DFT results

Task: estimate the LDA result for spinel CdCr2O4.
Answer: magnetic moment 0.86 Bohr magnetons per atom

Task: estimate the AM05 result for CoPd [P4/mmm].
Answer: magnetic moment 1.12 Bohr magnetons per atom
As measured, CoPd (phase not stated) has a saturation moment per atom of 1.16 μB.